Calculated properties

r2SCAN run on Mg3CrTa3N8 (R-3m, #166) finished: cohesive energy including spin-orbit coupling = 5.79 eV/atom
r2SCAN run on ScIrZn4 (F-43m, #216) finished: cohesive energy including spin-orbit coupling = 3.23 eV/atom